1. bare (10-10) surface of GaN, ordered monolayer of the carboxylic acid C3H6O2 (R-COOH → RCOO* + H*, R = ethyl, H* on a surface anion), 2.43 molecules per nm², 2 per cell: rev-vdW-DF2 mean number of bonds to the surface 2 per molecule, mean bond length from the molecule's O to the surface's Ga 1.99 Å
2. 4H-SiC, Si-site vanadium complexed with C-site Cl, 4H polytype, charge 0, spin 1, on the quasi-cubic site of C and the quasi-cubic site of Si, about Cs symmetry, nucleus: Si with 4 C at 1.84 to 1.90 Å, 3.17 Å from the atom with the most spin, mean of 2 alike: r2SCAN on HSE06 geometries net spin on the atom (in its Voronoi cell) 0.007 electrons
3. Al-site Si near the a-Al2O3/a-InGaZn4O7 interface, 2.0 Å into the amorphous Al2O3 from interface 1, at a site bonded to 4 O: HSE06 hybrid DFT (remark: one site in one model; shallow levels aren't counted) stable charge across the gap of amorphous InGaZn4O7 1 e
4. CH adsorbed on the Rh (100) facet: optB88-vdW//rev-vdW-DF2 (remark: the same calculation in rev-vdW-DF2 missed its lab check) formation energy (against CH4(g) and H2(g)) 0.41 eV